DFT results

compound  symmetry  case  method  remark  result
orthorhombic perovskite KCaF₃  -  substitutional Ba on the K site (BaK)  r²SCAN with HSE06 band edges  further charges may be stable  number of unpaired electrons in the +1 charge state 0.00; number of unpaired electrons in the 0 charge state 1
CuPt-ordered Ga2AsP  R3m  neutral P vacancy, P-rich  r2SCAN  -  formation energy without structural relaxation 4.23 eV; net moment change 1 μB